First-principles data

| Compound | System | Theory | Remark | Isotropic component of the aluminum-27 hyperfine interaction [MHz] | ²⁷Al anisotropic hyperfine constant b (A∥ = a + 2b) [MHz] |
|---|---|---|---|---|---|
| aluminum nitride | N–Ga defect pair (N_i–Ga_Al), charge +2, spin 1/2, about C1 symmetry, nucleus: Al with 5 N at 1.85 to 2.27 Å, 1.94 Å from the atom with the most spin | HSE06 | the isotropic part lacks core polarization | 3.81 | 3.47 |